monoclinic HfO₂ in #14, Ni_Hf, net spin 1 μB at charge +1 and 2 μB at charge 0 by HISS (remark: the same atoms are lower as another defect; the spin is unsure; such values missed their lab check) => vertical PL energy, conduction band electron captured by the defect at q = +1 4.46 eV